{"formula": "pristine Ag(111)", "case": "Mo atom (in Cl4Mo; bonded to 4 Cl, and to 2 Ag of the surface) of the adsorbed product of the step MoCl5 → MoCl4* + Cl*, adsorbed at a surface density of 0.87 × 10¹⁴ per cm²", "xc": "r2SCAN+rVV10", "remark": "may be in another magnetic state; the product may have lower forms", "smallest bond length d(Mo–Cl) [angstrom]": 2.42, "maximum bond distance r_max(Mo–Cl) [angstrom]": 2.48, "closest Mo–Ag contact distance to the surface [angstrom]": 2.72, "Mo-Ag bond length to surface (max) [angstrom]": 3.28, "z − z(top heavy atom of the adsorbate-free surface) [angstrom]": 2.4}